Simulation summary

At the r2SCAN on r2SCAN+rVV10 geometries level, an O atom (in C4H13MoN2O; bonded to H and Mo; accepting 2 H bonds from O) of the adsorbed product of the step O-Mo(NMe2)3* + H2O → O-Mo(NMe2)2(OH)* + HNMe2 (earlier: Mo(NMe2)4 binds at O-H and loses NMe2 as HNMe2) on α-cristobalite SiO2(101) with 4.9 single silanols per nm² (coverage 0.61 per nm²) (remark: not fully relaxed in its magnetic state; the product may have lower forms) shows a ground-state Bader charge of O of -1.26 e, a final-state partial charge on O from Bader analysis, including the charge of the core hole of -0.78 e and a core-hole-induced increase in the adsorbate's Bader electron count (overestimates CT) of 0.17.

At the r2SCAN+rVV10 level, a top La atom (originally bonded to 9 F) carrying 2 CF3COO (the surface has 2 F fewer) on (0001) facet of LaF3 (1.33 nm² cell) shows a net Bader charge on the La atom of 2.39 e, a total net charge on the ligands (Bader) of -1.60 e, a displacement of the La atom toward the vacuum of 0.03 Å, a length of the shortest bond between La and a surface atom of 2.40 Å and a number of bonds anchoring the lanthanum atom to the surface that remain of 8.

At the r2SCAN+rVV10//rev-vdW-DF2 level, the reaction Cu(C2H4)* → Cu* + C2H4* on Al/Cu-terminated θ-CuAl2(101) (remark: the same calculation in rev-vdW-DF2 missed its lab check) shows an activation energy (E_a) relative to the adsorbed reactant state of 0.52 eV.

At the r2SCAN+rVV10 level, the band of the symmetric Ti-Cl stretch of Cl bonded to Ru and Ti (mixed with the Ti-Cl stretch of Cl bonded to two Ru and Ti; Ru-Ti stretch of Ti bonded to three Cl and Ru; one mode per cell) at the reacting site after the step TiCl4 → TiCl3* + Cl* on pristine Ru(0001) (1.0 nm² cell) (remark: not checked against measurements; the product may have lower forms) shows a surface-normal component of the infrared intensity per cell of 5.6 km/mol.

According to r2SCAN ΔSCF on r2SCAN+rVV10 geometries, a C atom (in C13H17HfO; bonded to 3 H and O) of reacted Hf(MeCp)2Me(OMe) (split into C13H17HfO (on O) and CH3 (on Cu)) on clean Cu2O(111) slab (coverage 0.81 per nm²) (remark: not checked against measurements; another termination may be more stable; the surface is metastable, as it has a lower form; includes a rearrangement of the slab; other products may be lower) has a core-level C 1s binding-energy shift (relative to C bonded to 3 H and O in gaseous Hf(MeCp)2Me(OMe)) of -0.32 eV, an initial-state part of the C 1s shift (relative to C bonded to 3 H and O in gaseous Hf(MeCp)2Me(OMe)) of 1.16 eV and a final-state (screening) part of the C 1s shift (relative to C bonded to 3 H and O in gaseous Hf(MeCp)2Me(OMe)) of -1.48 eV.

According to r2SCAN on HSE06 geometries, a substitutional Ni impurity at the La site (NiLa) in hexagonal lanthanum(III) oxide (P-3m1, No. 164) (charge -2, spin 1/2, about C1 symmetry, nucleus: La with 7 O at 2.33 to 2.98 Å, 3.51 Å from the atom with the most spin, mean of 2 alike) has a Voronoi atomic spin population ρ of 0.000 electrons.

According to HSE06, a Ga vacancy near the interface of SiO2 on the polar faces of GaN (5.9 Å into the GaN from interface 1, the Ga face, (0001), of GaN against SiO2, at a site bonded to 4 N, Fermi level at the VBM of GaN, against α-Ga) (remark: one site in one model; not converged with the cell's size; an unsure charge correction; a hybrid's energy for a metal is a doubtful reference; not checked against measurements) has an E^f (q = -2) of 10.81 eV and an E^f (q = -3) of 12.90 eV.

At the optB88-vdW//rev-vdW-DF2 level, Al(CH3)Cl2 adsorbed on Al-terminated D023-ZrAl3(110) (remark: the same calculation in rev-vdW-DF2 missed its lab check on binding energies) shows a Gibbs free energy change on adsorption (harmonic) at 200 °C and 10 Pa of -0.61 eV, a Gibbs free energy change on adsorption (harmonic) at 300 °C and 10 Pa of -0.35 eV and a Gibbs free energy change on adsorption (harmonic) at 400 °C and 10 Pa of -0.09 eV.